According to DFT-r2SCAN, hexagonal Al3PAs2 in P63mc, No. 186 (uniaxial strain ε = -1% along [1-100]) has a strain energy per atom of 0.870 meV atom⁻¹ and a longitudinal stress in uniaxial tension (+) or compression (−) of -1.255 GPa.

According to CHGNet 0.3.0+D3(BJ) (machine-learned potential), rhombohedral ordered CdSe0.5Te0.5 in R3m, No. 160 (uniaxial strain ε = +2% along [0001]) has a strain energy per atom of 0.543 meV atom⁻¹ and a longitudinal stress in uniaxial tension (+) or compression (−) of 0.187 GPa.

At the BEEF-vdW level, hexagonal ordered RbGaSi0.5Ge0.5 in P-6m2, No. 187 (under biaxial strain of +3% in the (0001) plane, other dimensions fixed) shows a strain energy per atom of 15.07 meV atom⁻¹ and a half-trace of the in-plane stress tensor (compression negative) of 2.253 GPa.

According to PET-MAD-S 1.6 (machine-learned potential), tetragonal Al2SnSe in I-42d, No. 122 (under biaxial strain of +3% in the (110) plane, other dimensions fixed) has a strain energy per atom of 17.13 meV atom⁻¹ and a half-trace of the in-plane stress tensor (compression negative) of 3.198 GPa.

At the DFT-r2SCAN level, tetragonal GaBP2 in P-4m2, No. 115 (uniaxial strain ε = -0.5% along [001]) shows a strain energy per atom of 0.259 meV atom⁻¹ and a longitudinal stress in uniaxial tension (+) or compression (−) of -1.005 GPa.

According to PET-OMat-S (machine-learned potential), tetragonal Al3P2As in I-4m2, No. 119 (under biaxial strain of +1.5% in the (001) plane, other dimensions fixed) has a strain energy per atom of 5.144 meV atom⁻¹ and a half-trace of the in-plane stress tensor (compression negative) of 2.447 GPa.

At the DFT (LDA) level, trigonal RbAg3Te2 in P-3m1, No. 164 (-0.8% isotropic strain within the (0001) plane) (remark: doubtful: it relaxed to a cell whose proportions differ from the given one's by over 8%) shows a strain energy per atom of 0.364 meV atom⁻¹ and a half-trace of the in-plane stress tensor (compression negative) of -0.224 GPa.

According to PET-OMAD-S (machine-learned potential), orthorhombic ordered Al0.75Ga0.25P0.5As0.5 in Amm2, No. 38 (uniaxial [100] strain of +1.6%, laterally clamped) has a strain energy per atom of 2.287 meV atom⁻¹ and a longitudinal stress in uniaxial tension (+) or compression (−) of 2.089 GPa.

At the MACE-MPA-0 (machine-learned potential) level, wurtzite boron phosphide (uniaxial [0001] strain of -3.6%, laterally clamped) shows a strain energy per atom of 17.59 meV atom⁻¹ and a longitudinal stress in uniaxial tension (+) or compression (−) of -13.54 GPa.

According to PET-MAD-S 1.6 (machine-learned potential), monoclinic SrPb5Te6 in C2/m, No. 12 (+3% isotropic strain within the (010) plane) has a strain energy per atom of 13.24 meV atom⁻¹ and a half-trace of the in-plane stress tensor (compression negative) of 1.896 GPa.

At the DFT (LDA) level, rhombohedral ordered Mg0.2Cd0.4Zn0.4O in R3m, No. 160 (+2% isotropic strain within the (10-10) plane) shows a strain energy per atom of 5.333 meV atom⁻¹ and a half-trace of the in-plane stress tensor (compression negative) of 3.273 GPa.

According to DFT-r2SCAN, hexagonal ordered Cs0.5Rb0.5LaO2 in P-6m2, No. 187 (+1.5% isotropic strain within the (0001) plane) has a strain energy per atom of 5.440 meV atom⁻¹ and a half-trace of the in-plane stress tensor (compression negative) of 2.782 GPa.

At the PET-MAD-S 1.6 (machine-learned potential) level, cubic Ca6ZrSe8 in Fm-3m, No. 225 (under biaxial strain of -2.25% in the (001) plane, other dimensions fixed) shows a strain energy per atom of 10.56 meV atom⁻¹ and a half-trace of the in-plane stress tensor (compression negative) of -2.933 GPa.

At the DFT-r2SCAN level, chalcopyrite magnesium silicon phosphide in I-42d, No. 122 (shear strain of +2.25% between the [100] and [001] directions) shows a strain energy per atom of 1.862 meV atom⁻¹ and a tangential stress of 1.273 GPa.

At the DFT-r2SCAN level, tetragonal ordered Mg0.5Cd0.5Te in P-4m2, No. 115 (+1.2% isotropic strain within the (001) plane) shows a strain energy per atom of 1.084 meV atom⁻¹ and a half-trace of the in-plane stress tensor (compression negative) of 0.452 GPa.

According to DFT (LDA), trigonal AlSnTe3 in P-31m, No. 162 (-1% isotropic strain within the (0001) plane) has a strain energy per atom of 2.277 meV atom⁻¹ and a half-trace of the in-plane stress tensor (compression negative) of -1.148 GPa.